r²SCAN+U gives Ca5FeO6 (space group C2/m) a net spin moment of 0.00 Bohr magnetons per atom. DFT (r2SCAN) predicts that CeNiGa6 (space group P4/mmm) has a net spin moment of 0.00 Bohr magnetons per atom.